{"formula": "2H-WS2 (P63/mmc) with V on 12.5% of the W sites (2.3×10²¹ cm⁻³)", "case": "bulk layered crystal, periodic array of neutral dopants, at the undoped r2SCAN+rVV10 lattice, no spin-orbit coupling", "xc": "r2SCAN on r2SCAN+rVV10 geometries", "remark": "not checked against measurements", "mean energy of the majority-spin V d level in the conduction band (above the valence band edge) [eV]": 1.75, "bottom of the majority-spin V d level in the conduction band (above the valence band edge) [eV]": 0.970, "top of the majority-spin V d level in the conduction band (above the valence band edge) [eV]": 2.66, "filling of the majority-spin V d level in the conduction band [%]": 0.0, "share on V of the majority-spin V d level in the conduction band [%]": 46}